Calculated properties

We ran ωB97M-V//r2SCAN+rVV10 on W(CO)6 adsorbed on a full inhibitor layer of (dimethylamino)trimethylsilane (bound by SiMe3(NMe2) + H* → SiC3H9* + C2H7N; 2.7 per nm²), less one molecule per cell, on amorphous Al2O3 with 7.2 OH per nm² (1.11 nm² cell) (remark: not checked against measurements; one patch of a glass that a learned potential made; the slab has a lower form) and found that its molecular E_ads, negative for exothermic adsorption is -0.77 eV. When the reaction SiH4(g) → SiH3* + H* (dissociative adsorption) at the two atoms of one dimer (bare Si and bare Si) on otherwise H-terminated Si(001)-(2×1) (2.36 nm² simulation cell) is calculated with r2SCAN+rVV10 (remark: not checked against measurements), the E_ads before reaction (negative = bound) is -0.30 eV and the product energy referenced to the separated reactants is -2.36 eV. When RP Ba₂SnO₄ (fully relaxed) is calculated with DFT-LDA (remark: not checked against measurements), the energy relative to 1 perovskite BaSnO3 + 1 rock-salt BaO is -460.3 meV per formula unit. We ran r2SCAN+rVV10 on single K adatom on a free-standing pristine 1T-HfS₂ monolayer (at its final position after adsorption) and found that its Bader charge of K is 0.90 e and its r_min(K–S) is 3.08 Å. We ran r²SCAN on the 180° polarization domain wall on the (010) plane of orthorhombic Hf₀.₅Zr₀.₅O₂ (space group No. 29, Pca2_1) (with the tetragonal pattern kept and the polar layers shifted by half a cell, cations ordered in planes that alternate along c, at +1% biaxial strain across the polar axis) (remark: not checked against measurements) and found that its domain wall energy per unit area is 280.8 mJ/m², its E_m of the whole wall for one step, with O retained in its cation tetrahedron is 28.9 mJ/m² and its change in polarization across the wall, with oxygen staying in its cation tetrahedron is 95.7 μC cm⁻². We ran RPBE on H solute at the 52.2° asymmetric Σ75 (3 4̄ 0)/(2 1̄1 10) boundary in NiAl (CsCl structure) (putative ground state, 3.25 solutes/nm²) (remark: not checked against measurements) and found that its ⟨E_seg⟩ per solute atom (from its most stable bulk NiAl site, negative if bound) is -0.56 eV. We ran GGA-PBEsol on a (001) MgO/BeO superlattice in the rock-salt structure (5 cation planes alternating with 1, P21 cell under zero external stress) (remark: not checked against measurements; functionals give different space groups) and found that its calculated band gap is 4.49 eV. We ran transition-state theory on r2SCAN+rVV10 on the reaction EtI → C2H4* + I* + H* (in which further bonds part too; EtI = iodoethane) on bare ruthenium(0001) (1.01 nm² supercell, gas pressure 10 Pa) (remark: this method missed its lab check on sticking probabilities; a lower path may exist; a structure isn't fully relaxed; its electronic state is in doubt) and found that its Arrhenius activation energy of the reaction from the adsorbed state at 250 °C is 0.07 eV, its log10(ν / s⁻¹) of the reaction out of the adsorbed state at 250 °C is 13.6, its log10 of the surface reaction rate constant relative to the adsorbed state, k in s⁻¹, T = 250 °C is 12.9 and its log10 of the probability of reaction per gas-surface collision at 250 °C is 0.0.